4H-silicon carbide, Al-for-C substitution (Al(C)), 4H polytype, hexagonal (h) C site, charge +1, 2 unpaired electrons, no free-carrier scattering, averaged over directions / r2SCAN + T-matrix and Boltzmann transport (remark: this method missed its lab check on dopants that give free carriers; the defect's scattering is probably a little low; leaves out scattering by the defect's spin or reorientation) / defect concentration at which κ_latt(300 K) is 10% below its defect-free value 2.1e+18 cm⁻³ / defect concentration at which κ_latt(300 K) is 50% below its defect-free value 4.2e+19 cm⁻³
diamond cubic Si [Fd-3m], N on Si's site, charge +1, no free-carrier scattering / r2SCAN + T-matrix and Boltzmann transport (remark: this method missed its lab check on dopants that give free carriers) / defect concentration at which κ_latt(300 K) is 10% below its defect-free value 2.3e+19 cm⁻³ / defect concentration at which κ_latt(300 K) is 50% below its defect-free value 5.9e+20 cm⁻³